Simulation summary

Cd<sub>2</sub>BeO<sub>3</sub> in Cmc2<sub>1</sub>, at 600 K by r²SCAN -> 100 × F<sub>cubic</sub>/F<sub>harmonic</sub> at classical thermal displacements 27, % of heat-carrying phonon scattering from 4ph processes 20, coherences' conductivity κ<sub>C</sub> as a percentage of total lattice thermal conductivity 18
Mg4NiO5 in C2/m, at 300 K by r2SCAN+U -> 100 × F<sub>cubic</sub>/F<sub>harmonic</sub> at classical thermal displacements 13, % of heat-carrying phonon scattering from 4ph processes 6, coherences' conductivity κ<sub>C</sub> as a percentage of total lattice thermal conductivity 2